Compound, System, Method, Remark, Result
"(0001) face of wurtzite-structure ZnO after hydroxylation, carrying 5.6 OH bridges per nm²", "C atom (in CH3O; bonded to 3 H and O) of the adsorbed product of the step OH* + MeOH → OMe* + H2O, surface coverage 0.92 nm⁻²", HSE06 ΔSCF on r2SCAN+rVV10 geometries, not checked against measurements; the slab has an unscreened polarization field; the product may have lower forms, C 1s BE shift referenced to C with 3 H and one O as bonded neighbours in methanol vapour -2.62 eV
pristine Ru(0001), "C atom (bonded to H, 2 C and Mo; C-C 1.39 to 1.42 Å, C-Mo 2.40 Å; one of 5 alike) of intact adsorbed Mo(C6H6)2, surface coverage 0.99 nm⁻²", r2SCAN ΔSCF on r2SCAN+rVV10 geometries, "not checked against measurements; partly dissociated, with a bond stretched by over 18%; at best metastable, as a reacted form is lower; a charge-transfer final state, so the main line may lie higher", "core-level C 1s binding-energy shift (relative to C bonded to H, 2 C and Mo in gaseous Mo(C6H6)2, after adding the adsorbate-free surface's work function) -0.03 eV; final-state (screening) part of the C 1s shift (relative to C bonded to H, 2 C and Mo in gaseous Mo(C6H6)2, after adding the adsorbate-free surface's work function) -2.26 eV"
(101) face of alpha-cristobalite (SiO2) bearing 4.9 OCH3 groups per square nanometer, "C atom (in C2H5S; bonded to 3 H and C) of reacted EtSH (split into C3H8S (with CH3 from the slab, with no bond to the surface) and H (on O)), surface coverage 0.61 nm⁻²", r2SCAN ΔSCF on r2SCAN+rVV10 geometries, not checked against measurements; other products may be lower, C 1s CLS (reference: C bonded to 3 H and C in gas-phase C2H5SH) -1.01 eV; initial-state part of the C 1s shift (relative to C bonded to 3 H and C in gaseous EtSH) -0.22 eV; final-state (screening) part of the C 1s shift (relative to C bonded to 3 H and C in gaseous EtSH) -0.79 eV
"bare, unpassivated (10-10) GaN", "C atom (in C5HF6O2; bonded to 3 F and C; C-F 1.31 to 1.47 Å, C-C 1.50 Å) of reacted hexafluoroacetylacetone (enol) (split into C5HF6O2 (on Ga and N) and H (on N)), surface coverage 1.01 nm⁻²", r2SCAN ΔSCF on r2SCAN+rVV10 geometries, "not checked against measurements; other products may be lower; less sure, as electrons probably drifted into a level that the hole pulls down", "ΔBE(C 1s) vs. Hhfac(g) (C bonded to 3 F and C, heavy neighbors at 1.34, 1.34, 1.34, 1.52 Å) -1.72 eV; final-state (screening) part of the C 1s shift (relative to C bonded to 3 F and C in gaseous Hhfac, 1.34, 1.34, 1.34 and 1.52 Å from its heavy neighbours) -1.64 eV"
pristine Cu(100), "C atom (in CH3In; bonded to 3 H and In) of reacted InMe3 (split into CH3In (on Cu) and 2 × CH3 (on Cu)), surface coverage 0.99 nm⁻²", RPBE ΔSCF on r2SCAN+rVV10 geometries, "not checked against measurements; other products may be lower; a charge-transfer final state, so the main line may lie higher", "chemical shift ΔE_b of the C 1s core level, vacuum-referenced by adding the adsorbate-free surface's work function, relative to C bound to 3 H and In in an isolated In(CH3)3 molecule -1.04 eV"
gaseous trichloro(methyl)silane (SiMeCl3), "C atom (bonded to 3 H and Si), isolated molecule", CCSD(T) with a fixed core hole on r2SCAN+rVV10 geometries, -, "C 1s XPS peak shift in binding energy, referenced to C with 4 bonded H neighbours in CH4 vapour 0.01 eV"
SiO2/4H-SiC(11-20) interface, C atom (bonded to 1 H at 1.09 Å and 3 Si at 1.85 to 1.88 Å; bonded to the added H; 2.2 Å into the 4H-SiC from the interface) at a Si vacancy with added 2 H (charge -1; spin moment 1 μB; 2.1 Å into the 4H-SiC from the interface) in a stack, PBEsol ΔSCF on HSE06 geometries, atoms' shifts narrowly missed their lab check; one small model of the interface; the mean of any spin-split line, ΔE_B(C 1s) relative to the same atom in the defect-free system -0.64 eV
clean monoclinic ZrO2(-111) slab, "C atom (in C12H29N3Ta; bonded to N and 3 C) of reacted Ta(NtBu)(NEt2)3 (split into C12H29N3Ta (on O and Zr) and C4H10N (on Zr)), surface coverage 0.56 nm⁻²", r2SCAN ΔSCF on r2SCAN+rVV10 geometries, not checked against measurements; other products may be lower, core-level C 1s binding-energy shift (relative to C bonded to N and 3 C in gaseous Ta(NtBu)(NEt2)3) 0.33 eV; initial-state part of the C 1s shift (relative to C bonded to N and 3 C in gaseous Ta(NtBu)(NEt2)3) 1.30 eV; final-state (screening) part of the C 1s shift (relative to C bonded to N and 3 C in gaseous Ta(NtBu)(NEt2)3) -0.97 eV